Calculated properties

1. O vacancy with added N near the amorphous SiO2/amorphous InGaZnO4 interface, 6.4 Å from interface 1 on the amorphous InGaZnO4 side: hybrid DFT (HSE06) (remark: one site in one model; includes a wider rearrangement of the stack; not checked against measurements) nitrogen binding energy (positive when bound, relative to the free atom) for a charge-conserving reaction at q = +1 3.84 eV